Q: What does r²SCAN+D3(BJ) give for lanthanum aluminate (P6_3/mmc) (remark: without LO-TO splitting)?
A: The highest Γ-point phonon frequency is 923 cm-1.

Q: What does PET-OMat-S (machine-learned potential) give for Ba2ZnIn (P4/mmm) (remark: without LO-TO splitting)?
A: The highest Γ-point phonon frequency is 93 cm-1.

Q: What does PET-OMAD-S (machine-learned potential) give for In2AlSbAs2 (Cm) (remark: without LO-TO splitting)?
A: The highest Γ-point phonon frequency is 333 cm-1.

Task: estimate the HSE result for BaYB2O6 (R-3) (remark: without LO-TO splitting).
Answer: highest Γ-point phonon frequency 1264 cm-1